Computed values

compound & symmetry & case & theory & remark & result \\
\hline
Ag4Cu & P4/nmm & (100) face, 7.1 Å film & HSE06 & - & work function Φ 4.09 eV \\
ordered Ta0.5Nb0.5N & P3m1 & point defect Ti(Nb) (site 4 of 4), 25% Ti & PBEsol & - & DOS near E_F (about ±0.4 eV) 0.251 states/eV per atom \\
Sr2InSn & Fm-3m & point defect Va(Sr)⁰, 32-atom cell & r2SCAN & - & DOS near E_F (about ±0.4 eV) 0.563 states/eV per atom \\
CuSiO3 & Pmma & - & r²SCAN+D3(BJ)-ATM & not the ground state & largest atomic spin magnetic moment 0.719 μ_B \\
In3Ga3As4Sb2 & Pm & neutral Ga vacancy (site 3 of 3), 24-atom cell & MS-PBEl & - & calculated energy of the lowest unoccupied state relative to the highest occupied state 0.000 eV \\
Ti2Zn5Sn & Pbam & point defect Ag(Zn) (site 3 of 3), 1 in 20 & r2SCAN & - & lattice parameter a 5.657 Å; unit cell dimension b 11.24 Å; length of lattice vector c 3.948 Å; mean dopant-site bond length (CN = 12) 2.820 Å; relative change in mean atomic volume 0.877 % \\
ordered In0.8Ga0.2As0.8Sb0.2 & I-4m2 & (100) face, 6.5 Å film & HSE06 & - & calculated E_g 0.53 eV \\
Co3TeO6 & R3 & - & PBEsol & not the ground state; doubtful & spin polarization around the Fermi energy -71.98 % \\
Sc3Ru2Ir & P4/mmm & (110) face, 6.7 Å film & PBEsol & - & surface formation energy 2.18 J/m^2 \\
Ag3Te & P63/mmc & (0001) face, 7.1 Å film & LDA & - & DOS near E_F (about ±0.2 eV) 0.337 states/eV per atom \\
Sc3FeAg2 & Cmmm & - & HSE06 & - & average volume per atom 18.5 Å3/atom \\
LaPdGaAl2 & Imm2 & (010) face, 8.7 Å film & r2SCAN & - & DOS near E_F (about ±0.2 eV) 0.624 states/eV per atom \\
ordered HfSb0.25As0.5P0.25 & P-6m2 & point defect Sn(Sb), 1 in 4 & PBEsol & - & DOS near E_F (about ±0.4 eV) 0.317 states/eV per atom \\
ScRh2CoC & P4/mmm & point defect Fe(Co), 1 in 6 & HISS & - & DOS near E_F (about ±0.4 eV) 0.267 states/eV per atom; spin polarization around the Fermi energy -48.89 %; M_tot per cell 4.733 μ_B; largest atomic spin magnetic moment 2.462 μ_B \\
Zr5Ru4Ni & P4/mmm & (101) surface, 9.5 Å film & HSE06 & - & calculated E_g 0.00 eV \\
ordered Ga1.5Al0.5NP & P1 & point defect Al(P)⁰ (site 3 of 4), 32-atom cell, from the pure elements & PET-MAD-S 1.6 (machine-learned potential) & - & formation energy 2.70 eV \\
FePt3Ga & C2/c & (001) face, 8.7 Å film & HSE06 & - & work function Φ 4.97 eV \\
CoPTe & P21/c & (010) face, 5.8 Å film & r2SCAN & - & electron affinity χ 4.76 eV \\
ordered Zr0.5Ti0.5SnS4 & P2/m & point defect Te(S) (next to 2 Sn and 1 Zr), 1 in 16 & LDA & - & DOS near E_F (about ±0.4 eV) 0.258 states/eV per atom \\
YAu2 & I4/mmm & (001) face, 13.4 Å film & r2SCAN & - & work function Φ 4.64 eV \\
ordered Cd0.875Hg0.125S0.875Se0.125 & Cm & point defect Ga(Cd) (site 4 of 5), 1 in 14 & r2SCAN & - & lattice parameter a 13.60 Å; unit cell dimension b 8.354 Å; length of lattice vector c 9.947 Å; mean dopant-site bond length (CN = 4) 2.349 Å; relative change in mean atomic volume -0.384 % \\
Ba2GeP2 & P21/c & point defect Cu(Ge), 1 in 8 & SG4 & - & calculated largest E_g near the Fermi energy 0.468 eV; calculated energy of the lowest unoccupied state relative to the highest occupied state 0.000 eV \\
SrYZn2Ga2 & P-3m1 & (11-20) face, 8.9 Å film & mBEEF & doubtful: it includes the strain energy of another functional's geometry & surface formation energy 1.15 J/m^2 \\
ordered Mg0.5Cd0.5S & Pmmn & (010) face, 15.9 Å film & r2SCAN & - & surface formation energy 0.45 J/m^2 \\